We ran r²SCAN on an ultrathin sheet of ZrGeSSe<sub>3</sub> in Cmc2<sub>1</sub>, No. 36 (1 layer) and found that its VBM depth below vacuum is 5.4 eV.
When ScTi<sub>3</sub>Co<sub>8</sub> in R3m, No. 160 is calculated with PBEsol, the E<sub>form</sub> is -0.3 eV atom⁻¹.
When an aluminum atom occupying a zinc lattice site (site 3 of 3) in Ca<sub>2</sub>Zn<sub>4</sub>Ga<sub>3</sub>Si in P-4m2, No. 115 (1 in 12) is calculated with r²SCAN, the energy of substitution is 0.1 eV.
When a bromine atom occupying a sulfur lattice site in Ag<sub>3</sub>SbS<sub>2</sub>Se<sub>2</sub> in C2, No. 5 (1 in 8) is calculated with BLYP, the calculated largest energy gap near the Fermi level is 0.932 eV and the calculated energy gap between occupied and unoccupied states is 0.000 eV.